We ran r²SCAN shifted to the HSE06 gap on SrTeO3 (C2) and found that its refractive index at 589 nm (at 9° from c) is 1.84, its refractive index at 589 nm (nearly perpendicular to the bc plane) is 1.90 and its refractive index at 589 nm (along b) is 1.94.
We ran DFT-r2SCAN on Pd5Pt6Ga (Immm, orthorhombic) and found that its interband ε2 (0.5 eV) is 141, its interband ε2 (0.75 eV) is 79, its interband ε2 (1 eV) is 54, its interband ε2 (1.25 eV) is 41, its interband ε2 (1.5 eV) is 32 and its interband ε2 (2 eV) is 20.